crystal, symmetry, theory, result
monoclinic AlTaO₄, P2₁, r2SCAN, Al–neighbour distance averaged over the 7 closest atoms 2.066 Å
rhombohedral Ru₅Ni, R32, PBEsol, DOS within ~0.2 eV of EF 0.965 states/eV per atom; Voigt–Reuss–Hill shear modulus 166.4 GPa; isotropic Young's modulus in the Voigt–Reuss–Hill (VRH) scheme 426.9 GPa; c11 572.7 GPa; c12 209.7 GPa; c13 189.2 GPa